clean Σ9 (221)[1-10] symmetric tilt boundary of fcc Al, elongated perpendicular to the interface at 0 K, in-plane lattice constrained, 80-site bicrystal, least width 5.6 Å, interfaces separated by 14 Å, 450 eV cutoff; r2SCAN (remark: not checked against measurements; usually a few % past an instability); maximum normal stress in a first-principles tensile test: 9.4 GPa
BN (P63mc), wurtzite structure, in tension along [10-10], other stresses relaxed; r2SCAN (remark: this method missed its lab check); ideal tensile strength (first maximum of the true stress): 66.2 GPa; ideal strength to Young's modulus ratio: 0.070
CdS (F-43m), in tension along [110], other stresses relaxed; RPBE (remark: the same calculation in r2SCAN missed its lab check); ideal tensile strength (first maximum of the true stress): 6.50 GPa
scandium nitride ScN (Fm-3m, cubic), tensile loading in the [111] direction, uniaxial stress state; r2SCAN (remark: this method missed its lab check; in r2SCAN an instability sets in before the peak); ideal tensile strength (first maximum of the true stress): 92.7 GPa; ideal strength to Young's modulus ratio: 0.220
MoSi2 (P6222), C40 structure, in tension along [0001], other stresses relaxed; PBEsol (remark: the same calculation in r2SCAN missed its lab check; treated as a metal, though r2SCAN gives it a small gap; in r2SCAN an instability sets in before the peak); ideal tensile strength (first maximum of the true stress): 37.9 GPa
Nb-Al compound NbAl3 (I4/mmm, tetragonal), TiAl3-type (D022) structure, pulled in tension along [100] under a constant hydrostatic pressure of 4 GPa, other stresses allowed to relax, with stress and strain zeroed at the pressurized state; PBEsol (remark: not checked against measurements; in r2SCAN an instability sets in before the peak); ideal tensile strength (first maximum of the true stress): 23.6 GPa; engineering strain corresponding to the ideal tensile strength: 14.4 %
a perfect crystal of fcc Cu, pulled normal to (320) at 0 K with the lateral lattice held and no shear, in its smallest cell, which allows no slip; r2SCAN (remark: not checked against measurements); maximum normal stress in a first-principles tensile test: 22.1 GPa
perfect crystal of C11b WSi2, pulled normal to (112) at 0 K with the lateral lattice held and no shear, in its smallest cell, which allows no slip; PBEsol (remark: not checked against measurements); maximum normal stress in a first-principles tensile test: 36.4 GPa
GaN (P63mc), ordered alloy with Si on 1 of 8 Ga sites, wurtzite structure, neutral Ga7SiN8 cell of symmetry P3m1, in tension along [0001], other stresses relaxed; PBEsol (remark: not checked against measurements; earlier instabilities weren't tested); ideal tensile strength (first maximum of the true stress): 24.1 GPa; engineering strain corresponding to the ideal tensile strength: 12.5 %; change in ideal tensile strength relative to the pure host: -28.2 %
Ge (Fd-3m, cubic), ordered alloy with O substituting for 1 of 16 Ge atoms, uncharged Imm2 Ge15O, stretched in the [111] direction, transverse and shear stresses relaxed; RPBE (remark: not checked against measurements; the cell distorts with no load, and only one orientation of that was followed; earlier instabilities weren't tested); ideal tensile strength (first maximum of the true stress): 8.30 GPa; engineering strain corresponding to the ideal tensile strength: 17.5 %; change in ideal tensile strength relative to the pure host: -23.9 %
magnesium aluminum oxide MgAl2O4 (Fd-3m, cubic), spinel structure, uniaxial tension along [111], other stresses relaxed; HSE06 on r2SCAN geometries (remark: the same calculation in r2SCAN missed its lab check); estimated ideal tensile strength σ_ideal at the r2SCAN peak-stress strain: 45.3 GPa
Ru (P63/mmc, hexagonal), ordered alloy with Zr substituting for 1 of 16 Ru atoms, cell formula Ru15Zr, SG P-6m2, charge 0, tensile axis [0001], other σ_ij = 0; RPBE (remark: not checked against measurements; earlier instabilities weren't tested; the pure host has one before its peak); ideal tensile strength (first maximum of the true stress): 29.6 GPa; engineering strain corresponding to the ideal tensile strength: 12.5 %; change in ideal tensile strength relative to the pure host: -25.8 %